Simulation summary

MACE-MPA-0+D3(BJ) (machine-learned potential) gives ScIn2GaO6 in R3 a formation enthalpy of -2.33 eV atom⁻¹.
rev-vdW-DF2 gives hexagonal WNbS4 in P-6m2 a formation enthalpy of -1.08 eV atom⁻¹.
PET-OMat-S (machine-learned potential) gives rhombohedral Sn2SeTe in R-3m a formation enthalpy of -0.37 eV atom⁻¹.
DFT (r2SCAN) gives monoclinic CdSnO2 in P21/m (remark: doubtful: it includes the strain energy of another functional's geometry) a formation enthalpy of -1.27 eV atom⁻¹.
DFT (r2SCAN) gives orthorhombic CdPbSn in Fmmm a formation enthalpy of 0.11 eV atom⁻¹.
DFT (PBEsol) predicts that GaAl3O6 in R3 has a formation enthalpy of -2.81 eV atom⁻¹.
PET-OMAD-S (machine-learned potential) predicts that NbTa3Si4 in Pmm2 has a formation enthalpy of -0.38 eV atom⁻¹.
optB88-vdW predicts that cubic TiPd2Hg in Fm-3m (remark: doubtful: it includes the strain energy of another functional's geometry) has a formation enthalpy of -0.32 eV atom⁻¹.